DFT results

formula; space group; case; theory; remark; result
EuLu₃Hg₂Cd₂; P-4m2; -; SCAN; -; magnetic moment 0.90 Bohr magnetons per atom
molybdomenite (PbSeO₃); -; ultrathin sheet, N = 2 layers; r²SCAN+rVV10; -; ionization potential 6.05 eV
ordered Hg₀.₈Zn₀.₂Se (11-20); R3m; 6.4 Å thin film; RPBE; doubtful: it includes the strain energy of another functional's geometry; γ_surf 0.16 J m-2
SnPtSSe3; Pm; sheet, 1 layer; PET-OMat-S+D3(BJ) (machine-learned potential); -; cleavage energy 0.49 J m-2